PBE0 gives HfZrGeTiO8 [I-4] a computed bandgap energy of 5.70 eV.